Crystal & Symmetry & Case & Functional & Result \\
\hline
ZnMgO₂ & P3m1 & - & GGA-PBEsol & shear modulus (VRH average) 42.84 GPa; Hill Young's modulus E_H 115.9 GPa; elastic stiffness constant C11 198.1 GPa; elastic stiffness constant C12 112.4 GPa; elastic stiffness constant C13 98.43 GPa; elastic stiffness constant C33 169.6 GPa \\
Si₄C₃Ge & Amm2 & neutral vacant Ge site, periodic cell with 32 atoms & r²SCAN & DOS near E_F (about ±0.4 eV) 0.094 states/eV per atom \\
La₃Si₂ & P4/mbm & Bi at the Si position, on 1 of 12 sublattice sites & LDA & DOS near E_F (about ±0.4 eV) 0.941 states/eV per atom \\
WNbSi₄ & Cmmm & - & r²SCAN & unit-cell parameter a 4.585 Å; cell length b 7.980 Å; length of lattice vector c 4.584 Å \\